Computed values

Mn6(PO4)4·H2O in Cc
functional: r2SCAN+U
elastic tensor component C46: 1.8 GPa